## 2D heterostructure magnesium hydroxide/platinum diselenide
HSE06 with r2SCAN's spin-orbit shift results
calculated energy gap of PtSe2: 1.74 eV
calculated energy gap of Mg(OH)2: 4.69 eV

## face-centered cubic gold(111)/rhombohedral aluminum fluoride (0001) stack, lattice match 4
r2SCAN+rVV10 results
remark: this method failed a lab check: work of separation
interface separation energy: 0.211 J m-2

## body-centered cubic sodium(100)/fcc nickel(111) stack, lattice match 3
r2SCAN+rVV10 results
interface separation energy: 1.42 J m-2
closest atomic contact across the interface: 2.71 Å
Φ(Na) − Φ(Ni): -2.32 eV

## cubic beryllium selenide (100)/orthorhombic HfGeTe4(010) stack
r2SCAN+rVV10 results
interface separation energy: 0.222 J m-2
closest atomic contact across the interface: 2.55 Å
interfacial dipole shift: 0.753 eV

## Ag(111) on KCl(001) (rock salt structure)
r2SCAN+rVV10 with HSE06 band edges results
n-type SBH: 3.08 eV

## SnAuLi2 (F-43m)
DFT-r2SCAN results
r2SCAN-calculated adhesion work W_adh at the interface with MgO(001): 0.32 J m-2
r2SCAN interfacial energy with MgO(001): 1.51 J m-2
r2SCAN adhesion-to-cohesion ratio on the (001) surface of MgO: 0.22

## ruthenium(0001) contact to platinum disulfide monolayer
r2SCAN+rVV10 with HSE06 band edges results
remark: the sheet didn't stay whole; this method failed a lab check: a barrier's change between two contacts, against spectra
n-type SBH: 1.24 eV
p-type SBH: 1.41 eV

## ruthenium(0001) contact to zirconium nitride chloride monolayer
r2SCAN+rVV10 with HSE06 band edges results
remark: this method failed a lab check: a barrier's change between two contacts, against spectra
n-type SBH: 0.0339 eV
p-type SBH: 2.85 eV

## In0.125Ga0.875As0.875P0.125/Al0.4375Ga0.5625As0.0625P0.9375 on AlAs0.9375P0.0625(001)
HSE06 + spin-orbit coupling results
band offset CBM(Al0.4375Ga0.5625As0.0625P0.9375) − CBM(In0.125Ga0.875As0.875P0.125): 0.0459 eV
band offset VBM(In0.125Ga0.875As0.875P0.125) − VBM(Al0.4375Ga0.5625As0.0625P0.9375): 0.519 eV
calculated energy gap of In0.125Ga0.875As0.875P0.125: 1.22 eV
calculated energy gap of Al0.4375Ga0.5625As0.0625P0.9375: 1.79 eV

## bilayer Co(OH)2
r2SCAN+rVV10 results
separation work: 0.626 J m-2
ks: 76.7 GPa/nm
vdW gap between facing atomic planes: 0.523 Å

## tetragonal tin dioxide (110)/tetragonal barium titanate (110) stack, lattice match 2
r2SCAN+rVV10 results
interface separation energy: 1.59 J m-2
closest atomic contact across the interface: 2.02 Å
interfacial dipole shift: 1.47 eV

## Fm-3m Na2O(111) on P42/mnm TiO2(110)
r2SCAN+rVV10 with HSE06 band edges results
band offset VBM(Na2O) − VBM(TiO2): 2.11 eV
band offset CBM(Na2O) − CBM(TiO2): 2.32 eV

## hexagonal ZrNi3(0001)/hexagonal tungsten diselenide (0001) stack
r2SCAN+rVV10 results
remark: this method failed a lab check: work of separation
interface separation energy: 1.02 J m-2

## Cu3GeTe4 (I-42m)
r2SCAN+rVV10 results
net magnetic moment μ: 0.00 μ_B/atom

## ZnBaOS (Cmcm)
DFT-r2SCAN results
net magnetic moment μ: 0.00 μ_B/atom

## cubic scandium nitride (100)/cubic SnF3(100) stack
r2SCAN+rVV10 results
interface separation energy: 1.45 J m-2
closest atomic contact across the interface: 2.07 Å
interfacial dipole shift: -1.98 eV

## Pnma TiSi(210) on Imma BaAg2(011), fit 3
r2SCAN+rVV10 results
interface separation energy: 1.37 J m-2
closest atomic contact across the interface: 2.51 Å
Φ(TiSi) − Φ(BaAg2): 2.21 eV

## Ir3Sn/a-HfO2
DFT-r2SCAN results
remark: a learned potential made the glass
workfunction of the detached gate metal: 4.58 eV
unrelaxed Wad: 0.839 J m-2

## face-centered cubic rhodium(110)/B2 NdCd(110) stack, lattice match 4
r2SCAN+rVV10 results
interface separation energy: 3.89 J m-2
closest atomic contact across the interface: 2.63 Å
Φ(Rh) − Φ(NdCd): 1.01 eV

## cubic LaCd(100) on top of t-ZrO2(001)
r2SCAN+rVV10 with HSE06 band edges results
remark: this method failed a lab check: a barrier's change between two metals on one substrate
n-type SBH: 0.669 eV
p-type SBH: 5.02 eV

## half-Heusler niobium iron antimonide (110)/cubic gallium arsenide (110) stack
r2SCAN+rVV10 results
interface separation energy: 2.50 J m-2
closest atomic contact across the interface: 2.35 Å
interfacial dipole shift: 0.149 eV

## face-centered cubic platinum(100)/tetragonal copper tungsten sulfide (001) stack
r2SCAN+rVV10 results
remark: this method failed a lab check: work of separation
interface separation energy: 1.58 J m-2

## cubic K2Pt(110)/rhombohedral KSmS2(0001)
r2SCAN+rVV10 with HSE06 band edges results
remark: 4f levels left out
band offset VBM(K2Pt) − VBM(KSmS2): 0.618 eV
band offset CBM(K2Pt) − CBM(KSmS2): -0.648 eV

## PtTi/a-HfO2
DFT-r2SCAN results
remark: a learned potential made the glass; this method failed a lab check: effective work function on HfO₂
EWF: 3.77 eV

## face-centered cubic aluminum(100) on top of orthorhombic zinc orthostannate (001) [spinel (100)]
r2SCAN+rVV10 with HSE06 band edges results
remark: this method failed a lab check: a barrier's change between two metals on one substrate
n-type SBH: -0.0522 eV
p-type SBH: 2.87 eV

## orthorhombic copper germanium telluride (010)/cubic aluminum arsenide (100) stack
r2SCAN+rVV10 results
closest atomic contact across the interface: 2.35 Å
interfacial dipole shift: -1.02 eV

## cubic titanium nitride (100)/hexagonal tungsten carbide (11-20) stack, lattice match 4
r2SCAN+rVV10 results
interface separation energy: 2.44 J m-2
closest atomic contact across the interface: 2.02 Å
Φ(TiN) − Φ(WC): -1.99 eV

## Ti9ScN9 (P-1)
DFT-r2SCAN results
modulus of rigidity (G): 171 GPa
Young's modulus of elasticity: 420 GPa

## cubic Ca3BiN(110)/orthorhombic ScAlN2(010) [wurtzite (10-10)], lattice match 2
r2SCAN+rVV10 with HSE06 band edges results
band offset VBM(Ca3BiN) − VBM(ScAlN2): 2.56 eV
band offset CBM(Ca3BiN) − CBM(ScAlN2): -0.937 eV

## tetragonal copper aluminum diselenide (110)/rhombohedral RbTbSe2(10-11)
r2SCAN+rVV10 with HSE06 band edges results
remark: 4f levels left out
band offset VBM(CuAlSe2) − VBM(RbTbSe2): -0.276 eV
band offset CBM(CuAlSe2) − CBM(RbTbSe2): -0.505 eV

## cubic zinc gallate (100)/orthorhombic silicon diselenide (010)
r2SCAN+rVV10 with HSE06 band edges results
band offset VBM(ZnGa2O4) − VBM(SiSe2): -2.73 eV
band offset CBM(ZnGa2O4) − CBM(SiSe2): -0.963 eV

## orthorhombic Ag5SbS4(010)/hexagonal BaAgP(11-20) stack
r2SCAN+rVV10 results
interface separation energy: 1.14 J m-2
closest atomic contact across the interface: 2.12 Å
interfacial dipole shift: 1.69 eV